OsP4 (space group No. 20) by MACE-MPA-0 (machine-learned potential) => shear modulus (Hill average) 100.4 GPa, Young's modulus (Hill average) 251.1 GPa, Poisson's ratio (Hill average) 0.250, longitudinal speed of sound in a polycrystal 6.728 km/s, transverse speed of sound in a polycrystal 3.883 km/s, elastic Debye temperature 513.0 K
AgNi2Co3Sb6 (space group No. 148) by PET-OMat-S (machine-learned potential) => shear modulus (Hill average) 41.83 GPa, Young's modulus (Hill average) 110.1 GPa, elastic constant C11 146.6 GPa, elastic constant C12 81.19 GPa, elastic constant C13 68.08 GPa, elastic constant C33 173.6 GPa
AlSc2Se (space group No. 160) by PET-MAD-S 1.6 (machine-learned potential) => shear modulus (Hill average) 41.14 GPa, Young's modulus (Hill average) 104.1 GPa, elastic constant C11 116.1 GPa, elastic constant C12 43.05 GPa, elastic constant C13 56.68 GPa, elastic constant C33 124.5 GPa
τ-AlMn (space group No. 123) by hybrid DFT (HSE06) (remark: doubtful) => shear modulus (Hill average) 64.68 GPa, Young's modulus (Hill average) 148.8 GPa, elastic constant C11 169.6 GPa, elastic constant C12 6.04 GPa, elastic constant C13 49.81 GPa, elastic constant C33 93.44 GPa
Sn2GaBa2 (space group No. 36) by PET-MAD-S 1.6 (machine-learned potential) => shear modulus (Hill average) 14.26 GPa, Young's modulus (Hill average) 36.78 GPa, Poisson's ratio (Hill average) 0.289, longitudinal speed of sound in a polycrystal 3.026 km/s, transverse speed of sound in a polycrystal 1.648 km/s, elastic Debye temperature 164.6 K
Cu5Ta4 (space group No. 139) by PET-OMat-S (machine-learned potential) => shear modulus (Hill average) 45.11 GPa, Young's modulus (Hill average) 123.3 GPa, elastic constant C11 185.4 GPa, elastic constant C12 115.9 GPa, elastic constant C13 155.4 GPa, elastic constant C33 203.2 GPa
Ag3Co2Hf3 (space group No. 189) by SevenNet-0 (machine-learned potential) => shear modulus (Hill average) 27.66 GPa, Young's modulus (Hill average) 76.70 GPa, elastic constant C11 138.6 GPa, elastic constant C12 93.73 GPa, elastic constant C13 100.6 GPa, elastic constant C33 151.0 GPa
Sn2PbCaO6 (space group No. 225) by SevenNet-l3i5 (machine-learned potential) => shear modulus (Hill average) 81.50 GPa, Young's modulus (Hill average) 205.9 GPa, energy relative to the P4/mmm structure 3.96 meV/atom, Poisson's ratio (Hill average) 0.263, longitudinal speed of sound in a polycrystal 6.012 km/s, transverse speed of sound in a polycrystal 3.409 km/s
Cu2Au8Mn (space group No. 12) by PET-OMat-S (machine-learned potential) => shear modulus (Hill average) 26.83 GPa, Young's modulus (Hill average) 75.35 GPa, Poisson's ratio (Hill average) 0.405, longitudinal speed of sound in a polycrystal 3.237 km/s, transverse speed of sound in a polycrystal 1.296 km/s, elastic Debye temperature 171.3 K
AlPd2Ba2 (space group No. 43) by PET-OMat-S (machine-learned potential) => shear modulus (Hill average) 12.65 GPa, Young's modulus (Hill average) 34.23 GPa, Poisson's ratio (Hill average) 0.353, longitudinal speed of sound in a polycrystal 3.023 km/s, transverse speed of sound in a polycrystal 1.440 km/s, elastic Debye temperature 158.8 K
Al5CoNi4 (space group No. 123) by SevenNet-0 (machine-learned potential) => shear modulus (Hill average) 44.77 GPa, Young's modulus (Hill average) 123.6 GPa, elastic constant C11 198.4 GPa, elastic constant C12 157.6 GPa, elastic constant C13 158.7 GPa, elastic constant C33 204.0 GPa
InGa2Al3P6 (space group R3), on the lattice of InGa2Al3As6 by DFT-PBEsol => shear modulus (Hill average) 41.11 GPa, Young's modulus (Hill average) 95.86 GPa, elastic constant C11 107.9 GPa, elastic constant C12 23.26 GPa, elastic constant C13 12.36 GPa
Ga2SiSe (space group No. 39) by MACE-MPA-0 (machine-learned potential) => shear modulus (Hill average) 20.57 GPa, Young's modulus (Hill average) 54.32 GPa, highest zone-centre vibration of the computed cell 315.7 cm⁻¹, energy relative to the I-42d order 12.96 meV/atom, Poisson's ratio (Hill average) 0.320, longitudinal speed of sound in a polycrystal 4.235 km/s
YAgPo2 (space group No. 166) by DFT-PBEsol => shear modulus (Hill average) 16.75 GPa, Young's modulus (Hill average) 45.45 GPa, elastic constant C11 83.05 GPa, elastic constant C12 36.07 GPa, elastic constant C13 41.99 GPa
CdClI (space group No. 12) by PBEsol+D3(BJ) => shear modulus (Hill average) 11.29 GPa, Young's modulus (Hill average) 29.86 GPa, Poisson's ratio (Hill average) 0.323
In2Y3N5 (space group No. 71) by SevenNet-0 (machine-learned potential) => shear modulus (Hill average) 78.75 GPa, Young's modulus (Hill average) 202.7 GPa, Poisson's ratio (Hill average) 0.287, longitudinal speed of sound in a polycrystal 6.300 km/s, transverse speed of sound in a polycrystal 3.445 km/s, elastic Debye temperature 472.6 K